First-principles data

DFT-PBEsol predicts that PbMgSn₂SeS₃ [Cm, monoclinic] (keeping the PbCdSn₂SeS₃ lattice) (remark: doubtful) has an electron effective mass of 0.29 m0.
HISS predicts that C6H16O14 [P-1] (-1.5% biaxial strain in the (001) plane, other dimensions held) has an electron effective mass of 0.68 m0.
r2SCAN-L gives SrAg₂Te₂ [P3̄m1, trigonal] an electron effective mass of 0.14 m0.
DFT (r2SCAN) predicts that K₂CP₂ [C2/m, monoclinic] has an electron effective mass of 1.17 m0.
r2SCAN+D3(BJ) gives SiBr₄ [C2/c, monoclinic] (under 8 GPa) an electron effective mass of 1.16 m0.
DFT (r2SCAN) gives Cs₂TiClBr₅ [I4mm, tetragonal] (remark: doubtful) an electron effective mass of 2.34 m0.
DFT (LDA) predicts that C₁₈H₁₀F₃NO₆S₄ [P1̄, triclinic] (under 1 GPa) has an electron effective mass of 5.96 m0.
mTASK predicts that C₅FeO₅ [C2/c, monoclinic] (under 6 GPa) has an electron effective mass of 3.23 m0.
DFT (LDA) predicts that ZrS2 [P63mc] (+0.5% biaxial strain in the (0001) plane) (remark: doubtful: differences from other cells or methods may come from unequal k-meshes, smearings or other settings) has an electron effective mass of 0.73 m0.
hybrid DFT (HSE06) gives Fr2AsOF5 [I4mm] (-0.8% uniaxial strain along [110]) an electron effective mass of 0.56 m0.
BLYP+D3 predicts that SrBi₂O₄ [C2/m, monoclinic] (ε_biax = -3% in the (100) plane, all other strains zero) (remark: doubtful) has an electron effective mass of 0.46 m0.
GLLB-SC gives SnPtS₂Se₂ [Pm, monoclinic] (remark: doubtful) an electron effective mass of 0.53 m0.
r2SCAN+D3(BJ) gives C₆H₁₂Cl₂HgN₄S₃ [P1̄, triclinic] an electron effective mass of 1.90 m0.
PBEsol+D3(BJ) predicts that C₁₇H₂₂B₁₀ [P1̄, triclinic] (under 1.5 GPa) has an electron effective mass of 3.75 m0.
HSE06+D3 gives CO₂ phase III an electron effective mass of 0.71 m0.
DFT (r2SCAN) gives AuInS2 [P42/m] an electron effective mass of 0.95 m0.
DFT (r2SCAN) gives Rb₃AlF₆ [I4/mmm, tetragonal] an electron effective mass of 0.52 m0.
HSE06+D3 gives Al₆Se₅S [P3m1, trigonal] an electron effective mass of 0.50 m0.
r2SCAN+rVV10 gives face-centered cubic Ar (under 2 GPa) an electron effective mass of 0.49 m0. Measurements on Ar (solid, Fm-3m) at ambient pressure find an electron mass of 0.45 m_e (from Wannier series of CH3I impurity, impurity exciton spectra).
hybrid DFT (HSE06) gives ZnSnAsP [I2₁2₁2₁, orthorhombic] (ε = +3.6% along [100], all other strain components zero) an electron effective mass of 0.06 m0.
SCAN+rVV10 predicts that TlSnSbBr6 [P312] has an electron effective mass of 0.53 m0.
AM05 predicts that RbMg₄Sb₃ [P4/mmm, tetragonal] (+1% uniaxial deformation along [001]) has an electron effective mass of 0.38 m0.
DFT-PBEsol predicts that Cd₃Be₃S₂Se₄ [P3m1, trigonal] has an electron effective mass of 0.17 m0.
mTASK gives Mg₂Zn₃Se₅ [Imm2, orthorhombic] an electron effective mass of 0.23 m0.
hybrid DFT (HSE06) predicts that Pb₂CdBeSe₄ [P3m1, trigonal] has an electron effective mass of 0.68 m0.
mBEEF predicts that C₁₀H₁₀I₄N₂Pt [C2/m, monoclinic] has an electron effective mass of 3.71 m0.
LAK predicts that Zn₂SeS [P4̄m2, tetragonal] has an electron effective mass of 0.18 m0.
DFT (r2SCAN) predicts that NaCa₂Fe₂N₃ [Cc, monoclinic] has an electron effective mass of 1.31 m0.
TM predicts that MgCd₃Hf₄N₈ [C2, monoclinic] has an electron effective mass of 0.47 m0.
hybrid DFT (HSE06) gives triclinic Mg₂V₂O₇ ((001)-plane biaxial strain: -1.5%) (remark: doubtful) an electron effective mass of 3.89 m0.
DFT-PBEsol predicts that CaSO₄ [I4₁/a, tetragonal] (keeping the CaSeO₄ lattice) has an electron effective mass of 0.49 m0.
rev-vdW-DF2 gives ICl₃ [P1̄, triclinic] (under 1.5 GPa) an electron effective mass of 0.48 m0.